Computed values

[ωB97M-V/SMD//B3LYP-D4] 2nd TS for W-O cleavage with HF2⁻(aq) as the etching species and the WO2(OH)-OWO2OH cluster standing in for WO3, 3 further explicit waters, etchant at 1 mol/L, a path on which the metal first binds the new group; at this point: W-F forms and H transfer: Wiberg bond index of the forming W–F bond = 0.05